Computed values

compound & case & functional & remark & result \\
\hline
C atom in an interstitial position near the boundary between nitrided SiO$_{2}$ and 4H-SiC polar faces & 5.6 Å into the amorphous SiO2 from interface 1, the Si face, (0001), of 4H-SiC against nitrided SiO2, bonded to 1 O + 1 Si at charge +2, bonded to 1 O + 2 Si at charge -1 & hybrid DFT (HSE06) & one site in one model; one charge is only metastable; includes a wider rearrangement of the stack; this method missed its lab check & vertical transition level for charge +1 to 0 above the VBM of 4H-SiC 1.02 eV; relaxation energy after the vertical transition from charge +1 to 0 1.19 eV; configuration coordinate displacement ΔQ for the +1/0 transition 1.7 amu^½ Å \\
interstitial C near the interface of Al2O3 on 4H-SiC(0001) & 1.7 Å into the 4H-SiC from interface 2, the C face, (000-1), of 4H-SiC against Al2O3, bonded to 2 C at charge +2, bonded to 2 C + 1 Si at charge -2 & hybrid DFT (HSE06) & one site in one model; a metastable level; includes a wider rearrangement of the stack; the defect moves or rebonds away from this site; not converged with the cell's size; this method missed its lab check & vertical transition level for charge +2 to +1 above the VBM of 4H-SiC 2.08 eV; relaxation energy after the vertical transition from charge +2 to +1 0.71 eV; vertical transition level for charge +1 to +2 above the VBM of 4H-SiC 0.43 eV; relaxation energy after the vertical transition from charge +1 to +2 0.94 eV; configuration coordinate displacement ΔQ for the +2/+1 transition 1.6 amu^½ Å \\